At the r2SCAN+rVV10 level, the reaction Ru(EtCp)2 → C14H17Ru* + H* (by C-H scission; Ru(EtCp)2 = bis(ethylcyclopentadienyl)ruthenium) at a full inhibitor layer of aniline (bound by aniline → C6H6N* + ½ H2; 2.7 per nm²), less one molecule per cell, on clean W(110) (surface cell area 1.48 nm²) (remark: a spectator ligand has slipped on or left its metal; an unconfirmed saddle) shows a Bader charge of the reacting W atom at the transition state of 0.39 e, a Bader charge of the reacting C atom at the transition state of -0.46 e and a Bader charge of the reacting H atom at the transition state of -0.18 e.